[r2SCAN] Ru2CoCuAl8 (P4/mmm): ΔE_f = -0.42 eV/atom
[LAK] Pt2Si3 (P6_3/mmc): DOS within ~0.4 eV of E_F = 0.266 states/eV per atom
[r2SCAN] SiO2 (P1), N_{O} center (site 6 of 8), substituted fraction x = 1/16: computed largest energy gap near the Fermi level = 3.570 eV, computed energy gap between occupied and unoccupied states = 2.110 eV [observed: undoped SiO2 (phase not stated): band gap 9.0 eV (300 K)]
[WC] Ta2TiSi6 (C222), (001) facet, 6.6 Å thick layer: WF = 4.07 eV
[optB86b-vdW] brucite (MgH2O2), isolated sheet, 1 layer thick: ionization energy = 4.64 eV
[PET-OMat-S (machine-learned potential)] NaLi2AgCl4 (R3m): B_0 = 30 GPa
[SCAN] hexagonal diamond Si (P6_3/mmc), (0001) facet, H-terminated 19.1 Å slab: E_vac − E_CBM = 3.83 eV
[vdW-DF-cx] L10 VIr (P4/mmm), (110) facet, 9.6 Å thick layer: computed band-gap energy = 0.00 eV
[r²SCAN+rVV10] antifluorite Na2O, Cu_{i}^{0} center, O-rich limit, 48-atom supercell: energy of formation = 3.68 eV
[LDA] MoPt2-type VPt2 (Immm), (010) surface, 9.6 Å film: DOS within ~0.2 eV of E_F = 1.240 states/eV per atom
[HSE03] BaSrTi2O6 (R3m), neutral Ti vacancy (site 1 of 2), 40-atom cell: computed largest energy gap near the Fermi level = 1.899 eV, computed energy gap between occupied and unoccupied states = 0.000 eV, largest atomic spin magnetic moment = 0.443 μ_B [observed: Ba0.5Sr0.5TiO3 (alloy, Pm-3m): optical gap 3.2 eV (film, spin-coated at 8000 rpm on Si(100), annealed 850 C, reflectance Tauc plot)]
[PBE] galena (PbS) (Fm-3m), Se_{S} center, substituted fraction x = 1/16: computed largest energy gap near the Fermi level = 0.472 eV, computed energy gap between occupied and unoccupied states = 0.472 eV [observed: undoped PbS (NaCl type, Fm-3m): band gap 0.42 eV]
[PW91] Ge2N2O (Cm), neutral N vacancy, 30-atom cell: net μ_spin per cell = 1 μ_B, largest atomic spin magnetic moment = 0.241 μ_B
[LDA] NbTi3N4 (Cmmm) (remark: doubtful: it includes the strain energy of another functional's geometry): ΔE_f = -1.99 eV/atom
[rigid-ion Morse (force field)] ordered Zr0.5Ti0.5O2 (Pmn2_1), (100) facet, 3.9 Å thick layer: specific surface energy = 0.83 J m⁻²
[PBEsol] Au2Ti (I4/mmm), (100) facet, 3.4 Å thick layer: DOS within ~0.2 eV of E_F = 1.018 states/eV per atom, largest atomic spin magnetic moment = 0.000 μ_B
[PET-MAD-S 1.6 (machine-learned potential)] Ga6InAs2Sb5 (R3m): B_0 = 51 GPa
[PBE] YSeH (P-6m2), N_{Se} center, substituted fraction x = 1/8 (remark: doubtful: the moment doesn't fit the electron count, so bands are partly filled on this k-mesh): net μ_spin per cell = 0.652 μ_B, largest atomic spin magnetic moment = 0.320 μ_B
[PBEsol] TaCr3CN3 (P3m1), P_{C} center, substituted fraction x = 1/4: DOS within ~0.4 eV of E_F = 0.501 states/eV per atom, net μ_spin per cell = 0.000 μ_B, degree of spin polarisation around E_F = 0.59 %
[optB86b-vdW] ReMo3S8 (Cm) (remark: doubtful: it includes the strain energy of another functional's geometry): ΔE_f = -0.89 eV/atom
[LDA] fcc Ni, (111) facet, 4.1 Å thick layer: specific surface energy = 2.55 J m⁻² [observed: Ni (Fm-3m): mean surface energy 2.28 J/m² (solid-vapor surface)]
[r2SCAN] ordered W0.5Mo0.5N (P-3m1), Nb_{W} center, substituted fraction x = 1/9: ΔE_sub = -1.81 eV
[PBE+D2] Mo7RuN8 (P-3m1), Nb substituting for Mo (site 3 of 4), 14.3% Nb: DOS within ~0.4 eV of E_F = 0.472 states/eV per atom
[r2SCAN] Ag (R-3m), (0001) facet, 14.2 Å thick layer: WF = 4.42 eV [observed: Ag (fcc (A1), Fm-3m): work function 4.5 eV]